1. SrCo2ZrO6 in P4/mmm, pressure: 12 GPa: GGA-PBEsol ΔV/V -4.758 %